BiGaTeO<sub>6</sub> (No. 163) was studied in r2SCAN shifted to the HSE06 gap, where its refractive index at long wavelengths equals 2.09, its electronic permittivity equals 4.39, its refractive index at 589 nm equals 2.16, its birefringence at long wavelengths equals 0.006, its birefringence at 589 nm equals 0.010 and its Abbe number equals 24.

Within r2SCAN+U shifted to the HSE06 gap, Mg2MnAsO6 (P1) is found to have a refractive index at long wavelengths of 1.99, an electronic permittivity of 3.97, a refractive index at 589 nm of 2.06, a birefringence at long wavelengths of 0.168, a birefringence at 589 nm of 0.209 and a Abbe number of 18.

Within r2SCAN+rVV10 shifted to the HSE06 gap, C<sub>15</sub>H<sub>17</sub>N<sub>3</sub>O<sub>3</sub>S (No. 2) is found to have a refractive index at long wavelengths of 1.95, an electronic permittivity of 3.79, a refractive index at 589 nm of 2.15, a birefringence at long wavelengths of 0.815, a birefringence at 589 nm of 1.224 and an onset of direct absorption at 1 per μm of 2.85 eV.

MnScO3 (P63cm) was studied in r2SCAN+U shifted to the HSE06 gap, where its refractive index at long wavelengths equals 2.14, its electronic permittivity equals 4.60, its refractive index at 589 nm equals 2.24, its birefringence at long wavelengths equals 0.126, its birefringence at 589 nm equals 0.111 and its onset of direct absorption at 1 per μm equals 2.74 eV.

NiP<sub>2</sub>TeO<sub>8</sub> (No. 11) was studied in r2SCAN+U shifted to the HSE06 gap, where its refractive index at long wavelengths equals 1.85, its electronic permittivity equals 3.44, its refractive index at 589 nm equals 1.89, its birefringence at long wavelengths equals 0.112, its birefringence at 589 nm equals 0.124 and its Abbe number equals 37.

Within r2SCAN+rVV10 shifted to the HSE06 gap, SrMn<sub>2</sub>Sb<sub>2</sub> (No. 164) is found to have a refractive index at long wavelengths of 3.03, an electronic permittivity of 9.20, a refractive index at 589 nm of 3.85, a birefringence at long wavelengths of 0.077, a birefringence at 589 nm of 0.213 and an onset of direct absorption at 1 per μm of 2.02 eV.

NaTlReCl<sub>6</sub> (No. 163) was studied in r2SCAN+rVV10 shifted to the HSE06 gap, where its refractive index at long wavelengths equals 1.90, its electronic permittivity equals 3.61, its refractive index at 589 nm equals 1.98, its birefringence at long wavelengths equals 0.017, its birefringence at 589 nm equals 0.026 and its Abbe number equals 12.

Within r2SCAN shifted to the HSE06 gap, KAgHfS3 (P21/m) is found to have a refractive index at long wavelengths of 2.42, an electronic permittivity of 5.87, a refractive index at 589 nm of 2.62, a birefringence at long wavelengths of 0.221, a birefringence at 589 nm of 0.313 and an onset of direct absorption at 1 per μm of 2.55 eV.

V4O5F7 (P21) was studied in r2SCAN+U shifted to the HSE06 gap, where its refractive index at long wavelengths equals 2.00, its electronic permittivity equals 3.99, its refractive index at 589 nm equals 2.11, its birefringence at long wavelengths equals 0.291, its birefringence at 589 nm equals 0.324 and its Abbe number equals 8.8.

Mg<sub>30</sub>MnFeO<sub>32</sub> (No. 123) was studied in r2SCAN+U shifted to the HSE06 gap, where its refractive index at long wavelengths equals 1.74, its electronic permittivity equals 3.02, its refractive index at 589 nm equals 1.76, its birefringence at long wavelengths equals 0.010, its birefringence at 589 nm equals 0.012 and its Abbe number equals 52.

CoInF<sub>5</sub> (No. 15) was studied in r2SCAN+U shifted to the HSE06 gap, where its refractive index at long wavelengths equals 1.51, its electronic permittivity equals 2.29, its refractive index at 589 nm equals 1.53, its birefringence at long wavelengths equals 0.018, its birefringence at 589 nm equals 0.021 and its Abbe number equals 55.

Within r2SCAN+rVV10 shifted to the HSE06 gap, KCaCuCl<sub>4</sub> (No. 11) is found to have a refractive index at long wavelengths of 1.73, an electronic permittivity of 2.98, a refractive index at 589 nm of 1.75, a birefringence at long wavelengths of 0.046, a birefringence at 589 nm of 0.050 and a Abbe number of 41.